Simulation summary

OCHCHCO adsorbate on Co(0001); rev-vdW-DF2; shortest O-Co distance (adsorbate O, surface Co) 1.98 Å; shortest C-Co distance (adsorbate C, surface Co) 1.86 Å; length of the O–C bond in the adsorbed state 1.34 Å; max. C-C bond length (adsorbate) 1.43 Å; length of the C–H bond in the adsorbed state 1.10 Å